Eu4CmS5 [I4/mmm] / DFT-r2SCAN / magnetic moment per Cm site: -6.70 μB
Rb2CuCl4·2H2O [#136] / DFT-r2SCAN / Cu magnetic moment: 0.67 μB
Mn3Co8Si5 [Pm-3m] / DFT-r2SCAN / Mn magnetic moment: 3.19 μB / Co magnetic moment: 1.05 μB
YSc2AgN [#123] / DFT-r2SCAN / Y magnetic moment: 0.08 μB / Sc magnetic moment: 0.12 μB / Ag magnetic moment: 0.07 μB
Ce3PdPt2Sn3 [P-62m] / DFT-r2SCAN / Ce magnetic moment: 0.98 μB
Fe2NiGa [#216] / DFT-r2SCAN / Ni magnetic moment: 0.55 μB / Ga magnetic moment: -0.06 μB
Sc2US4 [Cmcm] / DFT-r2SCAN / U magnetic moment: 2.56 μB
monoclinic CrCl3 / r2SCAN+U+rVV10 / Cr magnetic moment: 2.74 μB; vs experiment: CrCl3 (hexagonal): ordered moment = 2.7 μB (for Cr, neutron diffraction)
Cu3MgFe2O8 [#166] / r2SCAN+U / Cu magnetic moment: -0.85 μB / Fe magnetic moment: 3.71 μB
K2AcPuSe4 [P2/m] / r2SCAN+rVV10 / Pu magnetic moment: 4.85 μB
Rb4RhSbBr12 [#123] / r2SCAN+rVV10 / Rh magnetic moment: 0.08 μB
CuGa2GeO6 [#1] / DFT-r2SCAN / Cu magnetic moment: 0.69 μB